At the r2SCAN level, KPaO₃ [Pm3̄m] shows a heat of formation of -3.37 eV atom⁻¹.

According to HSE06, AgCuBeSiTe₄ [I4̄] has a heat of formation of -0.27 eV atom⁻¹.

According to HSE06, Li₂LaAlO₄ [P3₁21] has a heat of formation of -2.84 eV atom⁻¹.

At the r2SCAN+rVV10 level, Pt₂BiSb [Pbcm] shows a heat of formation of -0.35 eV atom⁻¹.

At the r2SCAN level, PdSn [P63/mmc] shows a heat of formation of -0.49 eV atom⁻¹.

According to r2SCAN, LuSiO₃ [P4₁2₁2] has a heat of formation of -3.24 eV atom⁻¹.

According to r2SCAN, KZr₁₀O₂N₉ [P3̄m1] (spin polarisation off) has a heat of formation of -2.09 eV atom⁻¹.

At the r2SCAN level, Fe3Ir [Fm-3m] shows a heat of formation of -0.16 eV atom⁻¹.